1. interstitial B at the Σ5 (210)[001] symmetric tilt grain boundary in CsCl-type NiAl, one B atom per 0.37 nm² of boundary, pulled along its normal at 0 K with the lateral lattice held, 88-site bicrystal 5.7 Å across at its narrowest with boundaries 14 Å apart, strain counted from the clean bicrystal's length, tension positive: RPBE normal stress (at 0% strain) -1.6 GPa, normal stress (at 3% strain) 4.3 GPa, normal stress (at 6% strain) 8.8 GPa, normal stress (at 9% strain) 12.7 GPa, normal stress (at 12% strain) 15.7 GPa, normal stress (at 13.5% strain) 16.4 GPa
2. gas-phase insertion TaH3Cp2 + SiF2 → TaH2(SiHF2)Cp2: transition-state theory with Eckart tunneling on PBE0-D3(BJ)//ωB97X-D3(BJ) (remark: the same calculation in ωB97M-V missed its lab check on rates; overstated, as the saddle lies below the reactants; may be far slower at low pressure) log10 of the rate constant in cm³ molecule⁻¹ s⁻¹ (100 °C, high-pressure limit) -10.8, log10 of the rate constant in cm³ molecule⁻¹ s⁻¹ (200 °C, high-pressure limit) -11.7, log10 of the rate constant in cm³ molecule⁻¹ s⁻¹ (300 °C, high-pressure limit) -12.3, log10 of the rate constant in cm³ molecule⁻¹ s⁻¹ (400 °C, high-pressure limit) -12.7
3. monoclinic ZrO2 (P21/c, No. 14), (Y_Zr + Ge_Zr) complex, net charge -1 e: r2SCAN (remark: such values missed their lab check) initial-state O 1s binding-energy shift from the perfect crystal (one atom 4.2 Å from the defect's centre) -0.41 eV
4. gaseous PtMe2(PMe3)⁺, doublet, cation of: dimethyl(trimethylphosphine)platinum: ωB97X-D3(BJ) Hirshfeld charge on the Pt atom 0.39 e, least positive Hirshfeld charge on one methyl ligand 0.00 e, most positive Hirshfeld charge on one methyl ligand 0.04 e, Hirshfeld charge on the trimethylphosphine ligand 0.57 e, Hirshfeld spin population on the Pt atom 0.50, lowest Hirshfeld spin population on one methyl ligand 0.02
5. one Se atom on free-standing monolayer 1H-WSe2 with two Se vacancies, one in each face and as close as they can be: HSE06-D3(BJ) on r²SCAN+rVV10 geometries (remark: barely checked against measurements) binding energy (at its deepest site, against the free atom, positive if bound) 5.62 eV, energy relative to an adatom on the pristine sheet (at its deepest site) -4.21 eV
6. bare Co(0001) surface, ordered monolayer of the carboxylic acid C13H23F3O2 (R-COOH → RCOO* + ½ H2, R = 12,12,12-trifluorododecyl), packing density 3.17 molecules/nm², 1 per supercell: r²SCAN+rVV10 on rev-vdW-DF2 geometries (remark: not checked against measurements; uncertain by about 0.2 μB) change in the ferromagnetic slab's spin moment on coating 0.4 μB per molecule
7. gallium zinc oxide (amorphous, 1 Ga per 1 Zn), Zn atom (bonded to 4 O at 1.95 to 2.01 Å) (the lower in coupling of 2 such), quenched sample no. 4, free of defects: r2SCAN (remark: such values missed their lab check; a learned potential made the glass; the sign means little, as η is near 1) quadrupole coupling C_Q of ⁶⁷Zn -13.1 MHz, field-gradient asymmetry η 0.98
8. BPSG with an atomic ratio B:P:Si = 3:2:14 (modeled as Si28B6P4O75), reaction P=O + H2 → P(H)-OH of one molecule with one P=O bond, at one 1.46 Å bond picked as typical, with the attacked P bonded to 4 O, and the double bond's O to 1 P: r²SCAN on r²SCAN+rVV10 geometries (remark: barely checked against measurements; the glass is a bond-switching model; probably about 0.2 eV too low, to judge by coupled cluster on molecules) transition-state energy (relative to the free gas and the empty glass) 2.23 eV, activation barrier (from the molecule's lowest state beside the bond) 2.24 eV